Simulation summary

With rev-vdW-DF2, we obtain for In3GaAl2N6 (P3m1, #156) an electron effective mass m* of 0.09 mₑ.
With DFT-PBEsol, we obtain for ordered Ge0.2Si0.8C (I-4m2, #119) (remark: doubtful) an electron effective mass m* of 0.29 mₑ.
Calculations on Au2Tl2I3Br5 (P1, #1) with rVV10 yield an electron effective mass m* of 0.48 mₑ.
Calculations on YTlSe2 (P6_3/mmc, #194) with DFT-PBEsol (remark: doubtful) yield an electron effective mass m* of 0.67 mₑ.